Simulation summary

Crystal	Space group	Method	Theoretical least direct gap [eV]	lab value
zinc molybdenum oxide	P63mc, no. 186	DFT-HSE06	6.05	ZnMoO4 (wolframite, P2/c): band gap = 3.22 eV
AgGeF3	Pbca	DFT-r2SCAN	3.82	-